First-principles data

SrH<sub>2</sub>PbO<sub>2</sub>Br<sub>2</sub> in #8 by HSE03 -> hole mass (harmonic mean over directions) 1.410 m_e, shear modulus (Hill average) 10.82 GPa, Young's modulus (Hill average) 28.48 GPa, Poisson's ratio (Hill average) 0.316, longitudinal speed of sound in a polycrystal 2.814 km/s, transverse speed of sound in a polycrystal 1.460 km/s